Simulation summary

## hexagonal Pt3Ag (No. 187), copper at the silver position (Cu_Ag), 1 out of 9
r2SCAN+SOC results
near-Fermi-level density of states (DOS, window half-width ≈ 0.4 eV): 0.965 states/eV per atom